DFT results

SrCa$_{2}$Zn$_{2}$Ga$_{2}$(11$\bar{2}$0) surface in R$\bar{3}$m, 9.0 Å thick layer by LDA (remark: doubtful: it includes the strain energy of another functional's geometry) -> surface formation energy 1.12 J/m2